{"formula": "NbWMoS6", "case": "atomically thin sheet", "xc": "LDA", "density of states within about 0.2 eV of the Fermi level [states/eV per atom]": 0.364}
{"formula": "Al2Cu", "sg": "Fm-3m, No. 225", "case": "at 20 GPa", "xc": "optB88-vdW", "density of states within about 0.2 eV of the Fermi level [states/eV per atom]": 0.264, "mean Fermi velocity [10⁵ m/s]": 11.53}
{"formula": "AgCuNiSn", "sg": "F-43m, No. 216", "case": "+1.5% biaxial strain in the (001) plane, other dimensions held", "xc": "PW91", "density of states within about 0.2 eV of the Fermi level [states/eV per atom]": 0.431, "mean Fermi velocity [10⁵ m/s]": 7.784, "energy relative to the unstrained cell [meV/atom]": 4.834, "mean in-plane stress, positive in tension [GPa]": 3.257}
{"formula": "VSnS4", "sg": "Cmmm, No. 65", "xc": "LDA", "density of states within about 0.2 eV of the Fermi level [states/eV per atom]": 0.488, "spin polarisation near the Fermi level [%]": 53.97, "largest spin moment on one atom [μB]": 0.877}
{"formula": "C15 TaV2", "sg": "Fd-3m", "case": "-1.5% biaxial strain in the (001) plane", "xc": "vdW-DF2", "density of states within about 0.2 eV of the Fermi level [states/eV per atom]": 1.180}
{"formula": "HfSnS4", "sg": "Cmmm, No. 65", "case": "-0.75% biaxial strain in the (001) plane", "xc": "WC", "density of states within about 0.2 eV of the Fermi level [states/eV per atom]": 0.100}
{"formula": "La2PtAuAl6", "sg": "Cm, No. 8", "xc": "PBEsol", "remark": "doubtful", "density of states within about 0.2 eV of the Fermi level [states/eV per atom]": 0.368}
{"formula": "Ag3Cd", "sg": "Pnnm, No. 58", "xc": "PBEsol", "density of states within about 0.2 eV of the Fermi level [states/eV per atom]": 0.270}